Compound & Symmetry & Method & Remark & ΔH$_{mix}$ relative to LiBr (Fm-3m) and KBr (Fm-3m) [meV/atom] \\
\hline
ordered K$_{0.25}$Li$_{0.75}$Br & Pm-3m, cubic & PBE & doubtful: the cell and its end members may not have kept one structure & 125.1 \\